{"formula": "bixbyite diindium trioxide", "sg": "#206", "case": "aluminum incorporated on the indium sublattice, S6-symmetric In site, charge +2, no free-carrier scattering, 1e20 defects/cm³", "xc": "r²SCAN + T-matrix and Boltzmann transport", "remark": "this method missed its lab check on dopants that give free carriers; the defect's scattering is probably a little low", "lattice contribution to the thermal conductivity at 200 K [W/m·K]": 14.4, "lattice contribution to the thermal conductivity at 400 K [W/m·K]": 7.62, "lattice contribution to the thermal conductivity at 600 K [W/m·K]": 5.43}
{"formula": "amorphous In-Ga-Zn-O (In:Ga:Zn = 5:1:6)", "case": "In atom (bonded to 6 O; to 5 O without the defect; 2.49 Å from the defect) at interstitial H (charge -1; as a hydroxyl; nearest metals In at 2.5 Å, In at 2.6 Å, Zn at 2.6 Å, Zn at 2.7 Å and In at 2.9 Å)", "xc": "HSE06 on r²SCAN geometries", "remark": "such values missed their lab check, which had only other elements; a learned potential made the glass; it may ionize in a larger cell; metals trap two of the electrons, and in HSE06 such forms are almost never as stable as charge +1; includes a lasting rearrangement of the glass", "¹¹⁵In quadrupolar coupling constant C_Q [MHz]": 159}
{"formula": "gas-phase reaction As(OEt)3 → As(OH)(OEt)2 + C2H4", "xc": "PBE0-D3(BJ)", "magnitude of the imaginary frequency at the transition state [1/cm]": 1724, "R_TS(C-H) for bond breaking [Å]": 1.319, "R_TS(O-C) for bond breaking [Å]": 2.024, "O···H separation in the TS structure for the nascent bond [Å]": 1.353}
{"formula": "cyclo[C(CH2CH2)CH(O)CHCHCHCH] adsorbed on Ru(10-15)", "xc": "RPBE//rev-vdW-DF2", "remark": "the same calculation in rev-vdW-DF2 missed its lab check", "formation energy referenced to gas-phase CH4, H2O and H2 [eV]": 9.25}
{"formula": "an isolated pair of neutral Rb and W atoms", "case": "lowest electronic state found, the interaction energy over the bare nuclei's repulsion", "xc": "scalar-relativistic r²SCAN", "remark": "not checked against measurements; lacks spin-orbit coupling, which matters here", "screening function φ(1.8 Å)": 0.000408, "screening function φ(2 Å)": 0.000204, "screening function φ(2.2 Å)": 9.59e-05, "screening function φ(2.4 Å)": 3.18e-05, "screening function φ(2.6 Å)": -1.09e-05, "screening function φ(2.8 Å)": -4e-05}
{"formula": "AlN (wurtzite), Mg content 12.5% and Sn content 12.5% of cation sites", "case": "stress-free, one quasi-random Al36Mg6Sn6N48 cell", "xc": "HSE06", "remark": "the same calculation in r2SCAN+rVV10 missed its lab check", "kt² [%]": 8.5}
{"formula": "the aqueous equilibrium [Ta(HPO4)(OH)3(H2O)2] ⇌ [Ta(HPO4)(OH)4(H2O)]⁻ + H⁺", "case": "ligand, in any protonation state: phosphate", "xc": "ωB97M-V/SMD//B3LYP-D4 with 12 explicit outer waters", "remark": "this method missed its lab check; the method's mean absolute error on like measurements is 1.6 log units", "pK_a at 25 °C": 6.8, "standard reaction free energy ΔG° at 25 °C [kJ mol⁻¹]": 38.7}
{"formula": "bond scission of adsorbed CF3C(O)CC(CF3)O that gives CF2C(O)CC(CF3)O* and F* on copper (111)", "xc": "harmonic transition-state theory on rev-vdW-DF2", "remark": "this method missed its lab check on barriers", "log10(k_f/s⁻¹) at 200 °C": 3.6, "log10(k_f/s⁻¹) at 300 °C": 5.3, "log10(k_f/s⁻¹) at 400 °C": 6.5, "log10 k_b (s⁻¹ per site, unit coverages) at 300 °C": 9.4}